1. InGaN2 (space group P-4m2): r2SCAN (remark: doubtful: two programs disagree under PBEsol) c-axis lattice thermal conductivity at 300 K 75.43 W/mK
2. Ba2MgCdZn2Se6 (space group C2/m), -1.6% biaxial strain parallel to (010): r2SCAN (remark: without LO-TO splitting) highest-frequency Γ mode without LO–TO splitting 258 1/cm
3. Nb4Ru (space group I4/m): r2SCAN heat of formation -0.2 eV/atom
4. Be2Sn2PAs3 (space group C2): LDA m_e* 0.30 m₀